Calculated properties

crystal & case & theory & remark & log₁₀(k/s⁻¹) of the lowest-barrier O$_{2}$ migration hop at 100 °C, q = 0 & log₁₀(k/s⁻¹) of the lowest-barrier O$_{2}$ migration hop at 250 °C, q = 0 & log₁₀(k/s⁻¹) of the lowest-barrier O$_{2}$ migration hop at 400 °C, q = 0 \\
\hline
interstitial O$_{2}$ in a-InGaZnO$_{4}$ (cooling rate 270 K/ps) & mean over sites beside voids & DD-PBE0 + transition-state theory with r2SCAN prefactors & a learned potential made the glass; not checked against measurements; it may sooner change its charge at most sites; a lower hop is often missed; one hop doesn't show how mobile it is & -9.8 & -3.6 & -0.2 \\